{"compound": "the bcc Mo(001) / 45.3 O atoms per nm² / bcc Mo(001) junction", "system": "listed from the bottom up, close-packed rows parallel", "method": "r2SCAN + Landauer transport", "remark": "this method missed its lab check on sharp joins of pure metals; an idealized interface; a lower electronic state may exist; a lower structure may exist", "specific resistance [fΩ m²]": 14.2, "mean electron reflection probability [%]": 94.6, "Landauer conductance per area [×10¹⁵ S/m²]": 0.06680}